DFT results

compound	space group	method	result
Na₄ZnU₃N₈	No. 166	DFT-r2SCAN	average Bader charge of Na 0.85 e; average Bader charge of Zn 1.14 e; average Bader charge of U 2.48 e; average Bader charge of N -1.50 e
Ac(CN₂)Br	No. 11	DFT-r2SCAN	average Bader charge of Ac 2.27 e; average Bader charge of C 1.74 e; average Bader charge of N -1.64 e; average Bader charge of Br -0.74 e
K₂AsOF₅	No. 107	DFT-r2SCAN	average Bader charge of K 0.91 e; average Bader charge of As 3.07 e; average Bader charge of O -1.23 e; average Bader charge of F -0.73 e
TiTa₄W	No. 12	DFT-r2SCAN	average Bader charge of Ti 1.14 e; average Bader charge of Ta -0.01 e; average Bader charge of W -1.11 e